With DFT-HSE06, we obtain for NbVC2 [Pmmn] (2 + 2 superlattice) a volume of 9.9 Å³/atom.
With rev-vdW-DF2, we obtain for Pt2SnZrS2Se6 [Pm] (1 + 1 superlattice) an electron effective mass of 0.52 m_e.
With PET-OMat-S (machine-learned potential), we obtain for PtNiNb2 [Pmm2] (1 + 1 superlattice) a shear modulus (Hill average) of 66.44 GPa, a Young's modulus (Hill average) of 179.9 GPa, a highest zone-centre vibration of the computed cell of 219.7 cm⁻¹, a Poisson's ratio (Hill average) of 0.353, a longitudinal speed of sound in a polycrystal of 5.012 km/s and a transverse speed of sound in a polycrystal of 2.385 km/s.
Calculations on MgHfZrIn [Pmmm] (2 + 2 superlattice) with PET-OMAD-S (machine-learned potential) yield a bulk modulus of 82 GPa.